DFT results

| crystal | symmetry | case | theory | remark | result |
|---|---|---|---|---|---|
| cubic yttrium(III) oxide | - | interstitial H atom next to N incorporated on the O sublattice, most stable geometry for each charge state | r²SCAN | the pair may not be bound; not checked against measurements | ΔV_rel (q = +3, EF = EV) 10.0 Å³; ΔV_rel (q = +3, EF = EC) 23.1 Å³ |
| polar orthorhombic (Pca21) Hf0.5Zr0.5O2 with Ca on 3.12% of the cation sites and compensating vacancies on 1.56% of the O sites | - | clamped to the polar phase's (111) plane at -1% biaxial strain, in its own lowest orientation, one quasi-random Zr16Hf15CaO63 cell | DFT-LDA | not checked against measurements | energy relative to the polar orthorhombic Pca2_1 film 0.0 meV per formula unit |
| Al(CH3)2F(ads) → Al(CH3)F(ads) + CH3(ads) on Mo(321) | - | - | rev-vdW-DF2 | this method puts whole depositions too far uphill | reaction energy with each species adsorbed separately -0.64 eV |
| near-surface O diffusion into the Al-terminated RuAl(100) slab | - | starting at the energetically preferred surface site and ending at the preferred site in the first 2.15 Å below the surface, 1.4 O atoms/nm² | r2SCAN+rVV10 + harmonic transition-state theory on rescaled rev-vdW-DF2 geometries and vibrations | not checked against measurements | log₁₀(k/s⁻¹) at 200 °C -33.0; log₁₀(k/s⁻¹) at 300 °C -25.1; log₁₀(k/s⁻¹) at 400 °C -19.5 |
| N on O's site in amorphous In-Zn oxide (In:Zn = 2:1) | - | at an O site originally bonded to In at 2.09 Å, In at 2.22 Å, In at 2.25 Å, Zn at 2.47 Å | HSE | a learned potential made the glass; not checked against measurements, and a related check on crystals missed; one site in one model; includes a lasting rearrangement of the glass | (+1/-1) charge transition level above the VBM 1.93 eV |
| reaction Ru(EtCp)(dmpd)* → Ru(cyclo[C(CHCH3)CHCHCHCH])(dmpd)* + H* on Ru(0001) precovered with 7.5 NH per nm² | - | 1.59 nm² cell, dmpd: 2,4-dimethylpentadienyl | r2SCAN+rVV10//rev-vdW-DF2 | the same calculation in rev-vdW-DF2 missed its lab check on clean surfaces' barriers; any barrier to entering the layer is left out | transition-state energy relative to the gas-phase reactant -0.32 eV |
| missing O atom near the interface of amorphous Al2O3 with amorphous InGaZnO4 | - | 2.0 Å into the amorphous Al2O3 from interface 1, total charge +1, reaction: H in the O vacancy → the vacancy + H on a nearby anion | HSE06 + transition-state theory with a kT/h prefactor | one path at one site in one model; not checked against measurements | log10 of the ZPE-corrected forward rate constant in s⁻¹ at 125 °C -14.6; log10 of the ZPE-corrected forward rate constant in s⁻¹ at 400 °C -3.1 |
| PdAl | P213 | native Al interstitial, interstitial void site, not a split interstitial, lowest-energy configuration found | RPBE + dilute-defect thermodynamics with r2SCAN vibrations | not checked against measurements | lg cd at thermal equilibrium, 400 °C, stoichiometric material, cd per lattice site -22.0; log10 of the equilibrium defect concentration per lattice site at 400 °C with 0.2 at.% excess Al -18.3; log10 of the equilibrium defect concentration per lattice site at 400 °C with 0.2 at.% excess Pd -25.5 |
| polar orthorhombic (Pca21) Hf0.5Zr0.5O2 with Er on 6.25% of the cation sites and compensating vacancies on 1.56% of the O sites | - | (001) film at 0% biaxial strain, one quasi-random Hf15Zr15Er2O63 cell, single domain, axis 1 the long one and 3 along the polarization as counted from fluorite | r²SCAN | not checked against measurements | stiffness tensor element c44 85 GPa; stiffness tensor element c55 77 GPa; stiffness tensor element c66 114 GPa |
| freestanding (001)-oriented HfO2 thin film 6 cation layers thick, cut from the ferroelectric orthorhombic Pca2_1 phase | - | polar c axis, 1×2 cell, 2 OH⁻ on the P+ face and 2 H⁺ on the P− face, 1 Ca_Hf + 1 V_O per 52 Å² cell, Ca in the outermost cation layer of the P+ face | one-shot HSE06 on r2SCAN+rVV10 orbitals and geometries | not checked against measurements; sensitive to the arrangement of H; the k-mesh can miss a band edge | ionization energy I at the face with positive polarization charge 7.94 eV; ionization energy of the negative polar surface 6.04 eV; electron affinity (positive polarization face) 3.22 eV; electron affinity χ of the negatively poled surface 1.32 eV; calculated E_gap (counting any surface states) 4.7 eV |
| loss of H⁻ from LuH2 on gas-phase electron attachment to leave neutral LuH | - | - | B2GP-PLYP-D3(BJ)//ωB97X-D3(BJ) | not checked against measurements | thermodynamic threshold energy at 0 K 1.65 eV |
| fcc Cu(111)/Si (3 atoms/nm²)/fcc Cu(111) interface | - | from the lower lead upward, close-packed rows aligned, the leads mutually twinned | PBEsol + Landauer transport | the same calculation in r2SCAN missed its lab check on sharp joins of pure metals; an idealized interface | resistance-area product 0.127 fΩ m²; R̄ 12.4 %; area-normalized Landauer conductance 0.9762 ×10¹⁵ S/m² |
| gas-phase abstraction Ir(MeCp)(chd) + O → Ir(cyclo[C(CH2)CHCHCHCH])(chd) + OH | - | chd: 1,3-cyclohexadiene | transition-state theory with Eckart tunneling on ωB97M-V//ωB97X-D3(BJ) | not checked against measurements; a lower saddle may exist | log10(k∞/k_coll) at 100 °C -4.2; log10(k∞/k_coll) at 200 °C -4.0; log10(k∞/k_coll) at 300 °C -3.9; log10(k∞/k_coll) at 400 °C -3.8 |
| formation of Hf(OH)3(NH2) and Hf(OH)4 from H2O and Hf(OH)3(NHHf(OH)3) in an aqueous medium | - | in pure water, 1 M undissociated molecules, continuum solvation only | PBE0-D3(BJ)/SMD//B3LYP-D4 | checked against only a few measurements | ΔG at 25 °C -54.0 kJ/mol |
| InGaZnO4 (amorphous, low density, 5.53 g/cm³) | - | In atom (neighbours O at 2.14, 2.16, 2.18, 2.22 and 2.31 Å; nearest metal Ga at 3.11 Å; 2.08 Å from the defect) at an O vacancy (charge +1; the missing O was bonded to 2 In and 1 Zn; nearest metals In at 2.1 Å, In at 2.1 Å, Zn at 2.7 Å, Zn at 3.6 Å and Zn at 3.7 Å) | HSE06 on r2SCAN geometries | not checked against measurements; a learned potential made the glass; it may ionize in a larger cell; this method's Ga and In couplings were 30 to 70% too small in two measured radicals; the isotropic part lacks core polarization; this form is never the stable one in HSE06 | isotropic ¹¹⁵In HFCC 1607 MHz; weakest principal hyperfine coupling to the indium-115 nucleus 1566 MHz; principal value of A(¹¹⁵In) with the second-largest magnitude 1568 MHz; ¹¹⁵In HFCC (largest-magnitude principal component) 1688 MHz |
| gaseous GeCl2(NEt2)⁺ | - | singlet, cation of: dichloro(diethylamido)germanium | ωB97X-D3(BJ) | the ion is at best metastable | zero-point energy 3.919 eV |
| amorphous HfO2 with 6.7 OH per nm² | - | reaction O-H* + HfCl4 → O-HfCl3* + HCl at a full inhibitor layer of butylphosphonic acid (bound by BuPO3H2 + OH* → PC4H10O3* + H2O; 3.3 per nm²), 1.19 nm² cell | ωB97M-V//r2SCAN+rVV10 | not checked against measurements; one patch of a glass that a learned potential made | E(adsorbed products) − E(separated reactants) -0.73 eV; ΔE, separated reactants → separated products -0.92 eV |
| NiAl in amorphous form | - | melt-and-quench method | GGA-PBEsol | a learned potential made the glass | gravimetric density 5.73 g/cm3; volume change from the Pm-3m crystal with as many atoms (uncertain by 0.5 points or more) 6.4 % |
| the reaction BH2N(C(CH3)(NCH3))(CH3)* → BHN(C(CH3)(NCH3))(CH3)* + H* on Ni(111) | - | - | r2SCAN+rVV10//rev-vdW-DF2 | not checked against measurements | reaction energy with each species adsorbed separately 0.07 eV |
| P42/nmc ZrO2 containing 3.12 cation% Ca, compensating O vacancies on 1.56% and further uncompensated O vacancies on 1.56% of the O sites | - | cell and ions relaxed to zero stress, single Zr31CaO62 SQS cell | r2SCAN+rVV10 | this method missed its lab check | one third of the trace of the static dielectric tensor at fixed strain 46.3; lowest principal low-frequency permittivity at constant strain, electronic plus ionic 20.2; intermediate principal value of the clamped static dielectric tensor 56.9; largest principal static relative permittivity ε^S 61.8 |
| the reaction Si3H8* → SiH3SiHSiH3* + H* on Si-terminated C54-TiSi2(111) precovered with 10.3 Cl per nm² | - | 1.36 nm² cell | harmonic transition-state theory on RPBE//rev-vdW-DF2 | the surface itself rearranges; the layer rearranges into a lower form than its reference; an adsorbed state may be short-lived; the layer rearranges into a higher form than its reference, and a lower one may exist; the layer has a lower arrangement that the search missed; counts from the reactant's rearranged layer; the top may be too high, as its layer is in a higher form than the reactant's; may include a further rebuilding of the surface | log₁₀(k_−1/s⁻¹), reverse step, per site with θ = 1 for each reacting adsorbate, T = 300 °C -4.8 |
| amorphous SiO2 | - | one Ar atom, at one cell's lowest site, centred 3.38 Å from the nearest atom of the undisturbed glass, closest contact Ar to O 3.40 Å | rev-vdW-DF2 on r2SCAN+rVV10 geometries | not checked against measurements; a learned potential made the glass | E(host + dissolved gas) − E(host) − E(free gas) -0.22 eV |
| freestanding (100)-oriented antipolar Pbca ZrO2 thin film with a thickness of 6 cation layers | - | top and bottom surfaces each with 2 O swapped for as many NH per 27 Å², Miller indices of the 10.1 × 5.3 × 5.1 Å cell | one-shot HSE06 on r2SCAN+rVV10 orbitals and geometries | not checked against measurements; sensitive to the arrangement of H | ionization potential change ΔI compared with the bare slab (bulk valence band top to vacuum level, both faces averaged) -1.47 eV |
| hydroxylated α-Al2O3(0001), with 15.3 bridging OH per nm² | - | band of the bend of OH bonded to two Al (mixed with the bend of OH bonded to two Al and Hf; the higher in wavenumber of 2 such; 5 modes per cell) at the reacting site after the step O-H* + HfI4 → O-HfI3* + HI, 1.4 nm² cell | rev-vdW-DF2 | such values missed their lab check in r2SCAN+rVV10; the product may have lower forms | intensity-weighted band centre (harmonic) 880 1/cm |